Simulation summary

| compound | space group | system | functional | remark | result |
|---|---|---|---|---|---|
| InZn2AuLa | I-4m2 | - | r2SCAN | - | modulus of the gold nuclear quadrupole coupling e²Qq/h 125 MHz; highest zero-field quadrupole resonance frequency of the Au nuclei 62.7 MHz; η of the EFG at Zn 0.36 |
| lithium aluminum nitride | Ia-3 | point defect C_N, 24d site (0.22, 0, 0.25) | HSE06 | - | E(−/0) - E_VBM 1.92 eV; E_CBM - E(−/0) 2.23 eV |
| Zr0.5Mo0.28Ni0.12B0.1 glass | - | - | r2SCAN | a learned potential made the glass; the density missed its lab check | elastic modulus 81.660 GPa; mean coordination by solid-angle shells 12.117; mean bond length by solid-angle shells 2.946 Å |
| Ga3VTi2 | Immm | - | r²SCAN + SOC | - | Ti orbital moment for magnetization along [0 1 −2] -0.007 μB; V orbital moment for magnetization along [0 1 −2] -0.019 μB; orbital magnetic moment of titanium with spins along [0 1 0.04] -0.005 μB; orbital magnetic moment of vanadium with spins along [0 1 0.04] -0.012 μB |
| Ta2AgSe2S4 | C2/m | - | r²SCAN+rVV10 | - | η of the EFG at Se 0.85 |
| Mg4P6ON12 | I-43m | at 300 kelvin | r2SCAN | - | lattice heat conductivity 39 W/mK; lattice contribution to the thermal conductivity with 100 nm grains 14 W/mK; thermal diffusivity of the lattice 19 mm²/s |
| Ti3Te4 | C2/m | - | r2SCAN | - | DOS at EF with SOC 0.63 per eV per atom |
| Ba4AuZn | P4/mmm | 197Au Mössbauer spectrum | r²SCAN+rVV10 | - | ΔEQ(Au) 0.26 mm/s; gold electric field gradient (Vzz) 2.41 ×10²¹ V/m²; η of the EFG at Au 0.00 |